Calculated properties

gaseous SbH2(NH2), name: amidodihydridoantimony; ωB97X-D3(BJ); shortest center-to-ligand Sb-H distance 1.702 angstrom; longest center-to-ligand Sb–H distance 1.714 angstrom; d(Sb–N) 2.027 angstrom; angle H-Sb-H 91 degrees; θ_min(H–Sb–N) 94 degrees; max. bond angle H-Sb-N 99 degrees